Calculated properties

At the LAK on r²SCAN geometries level, a Ga atom (bonded to 5 O at 1.83 to 2.04 Å) in amorphous indium gallium oxide with an atomic In:Ga ratio of 1:5 (quenched structure 2, no defects) (remark: such values missed their lab check; a learned potential made the glass) shows a ⁷¹Ga C_Q of -17.8 MHz.

At the LAK on r²SCAN geometries level, a Ga atom (bonded to 4 O; 3.86 Å from the defect) at an O vacancy (charge 0; the missing O was bonded to 1 In, 1 Ga and 1 Zn; nearest metals Zn at 2.2 Å, In at 2.2 Å, Ga at 2.6 Å, Zn at 3.2 Å and Zn at 3.3 Å) in amorphous InGaZnO4 of low density (5.53 g/cm³) (remark: such values missed their lab check; a learned potential made the glass; it may ionize in a larger cell) shows a ⁷¹Ga C_Q of 19.5 MHz.

According to LAK on r²SCAN geometries, a Ga atom (bonded to 4 O; 3.53 Å from the defect) at an O vacancy holding one H (charge +1; as H on metal; the missing O was bonded to 1 In and 2 Ga; nearest metals Ga at 1.8 Å, Ga at 2.2 Å, In at 2.5 Å, Ga at 2.8 Å and In at 3.6 Å) in amorphous indium gallium oxide with an atomic In:Ga ratio of 1:1 (remark: such values missed their lab check; a learned potential made the glass) has a ⁷¹Ga C_Q of 16.3 MHz.

According to HSE06 on r²SCAN geometries, a Ga atom (bonded to 4 O at 1.78 to 1.88 Å) in amorphous gallium zinc oxide with an atomic Ga:Zn ratio of 1:2 (quenched structure 2, no defects) (remark: such values missed their lab check; a learned potential made the glass) has a ⁷¹Ga C_Q of 27.5 MHz.